According to PBE+D3(BJ), a two-dimensional crystal of Bi2Sb4Te9 [C2/m, No. 12] (1 layer) has an average nearest-neighbor distance ⟨dNN⟩ of 3.029 Å, an out-of-plane distance between the outermost atoms of 7.585 Å, a lattice parameter a of 4.270 Å and a b-axis length of 22.24 Å.

At the DFT (PBEsol) level, Mo substituting for Nb in TiNbCo4 [F-43m] (1 in 4) shows a lattice parameter a of 6.577 Å, a mean dopant–neighbour distance over the 16 closest atoms of 2.737 Å and a per-atom volume change ΔV/V0 of -0.656 %.

According to DFT (PBEsol), a (11-20)-oriented surface of TiS (titanium sulfide) [P-6m2, No. 187] (6.4 Å film) has an average nearest-neighbor distance ⟨dNN⟩ of 2.388 Å, a slab thickness between the outermost nuclei of 5.186 Å and a shortest nearest-neighbor distance of 2.361 Å.

According to DFT-LDA, a two-dimensional crystal of ordered TiNCl0.5Br0.5 [Pmm2, No. 25] (3 layers) (remark: doubtful: the gap is so narrow that the bands may be crossed or inverted) has a calculated band gap of 0.03 eV.

According to DFT (PBE), the InAl2AsSb2 (010) surface [Cm, No. 8] (8.7 Å film) has an ionisation energy of 4.86 eV.

According to AM05, a (001)-oriented surface of Sr2MnO4 (strontium manganese oxide) [I4/mmm, No. 139] (12.5 Å film) (remark: not the ground state) has a magnetic moment of 0.43 Bohr magnetons per atom.

According to rVV10, a two-dimensional crystal of VCrP2Se8 [C2, No. 5] (1 layer) has a formation energy of -0.16 eV per atom.

At the HSE06 hybrid DFT level, TiRuTe (titanium ruthenium telluride) [F-43m, No. 216] shows a calculated smallest direct gap of 1.849 eV.

At the DFT (PBEsol) level, the δ′-Ti2N (110) surface (7.3 Å film) shows a work function of 3.36 eV.

At the DFT (PBE) level, a neutral Na vacancy (site 3 of 4) in Na6AuCuO4 [Cmmm] (48-atom cell, from the pure elements) shows an E_form of 2.26 eV.

At the DFT (PBEsol) level, the SnSi2Ge3 (010) surface [Imm2, No. 44] (12.1 Å film, hydrogen-capped) shows a conduction band minimum below the vacuum level of 3.64 eV.

At the DFT-LDA level, AlW2Mo3 [Pm] (remark: doubtful: it includes the strain energy of another functional's geometry) shows an enthalpy of mixing ΔH_mix from the P2/m end members WMo and AlMo of -10.24 meV atom⁻¹.

According to r2SCAN meta-GGA, Na2CeYSe4 (sodium cerium yttrium selenide) [C2/m, No. 12] has a maximum atom-resolved spin moment of 0.979 μ_B.

At the DFT (PBEsol) level, rhombohedral LaGaO3 [R-3c, No. 167] shows a lattice parameter a of 5.526 Å, a c-axis lattice parameter of 13.27 Å, a volumetric mass density of 7.283 g/cc, an average nearest-neighbor distance ⟨dNN⟩ of 2.060 Å and a shortest nearest-neighbor distance of 1.975 Å. As measured, it has a = 5.543, c = 13.437 Å (trigonal). As measured, LaGaO3 (perovskite, Pnma) has a density of 7.208 g/cm³ (from unit-cell volume).

According to DFT (PBE), the Zr-Nb-Mn-Al compound ZrNb2Mn8Al [P3m1, No. 156] has a volumetric mass density of 7.824 g/cc, an average nearest-neighbor distance ⟨dNN⟩ of 2.482 Å, a lattice parameter a of 4.789 Å, a c-axis lattice parameter of 7.944 Å, an avg. distance from Zr to its 16 NNs of 2.878 Å and an avg. distance from Nb to its 16 NNs of 2.854 Å.

At the EAM (force field) level, a (0001)-oriented surface of Ti-Al compound Ti3Al [P63/mmc, No. 194] (4.6 Å film) shows a specific surface energy of 1.25 J/m2.